Calculated properties

## Mg3HfPt2 (Pmc21)
r2SCAN results
Hf 5d electron count per atom (filled states): 3.1
EF-referenced center of mass of the occupied Hf 5d partial DOS: -2.78 eV
Pt 5d electron count per atom (filled states): 9.3
EF-referenced center of mass of the occupied Pt 5d partial DOS: -3.76 eV

## Hf2TaPd (P4/mmm)
r2SCAN results
mean atoms-in-molecules (AIM) charge on Hf: 1.09 e
mean atoms-in-molecules (AIM) charge on Ta: -0.76 e
mean atoms-in-molecules (AIM) charge on Pd: -1.42 e

## MnNiSi2 (Cm)
r2SCAN results
cell volume per atom: 11.1 Å3/atom

## TiV2Ir (F-43m)
r2SCAN results
calculated VBM–CBM gap: 0.00 eV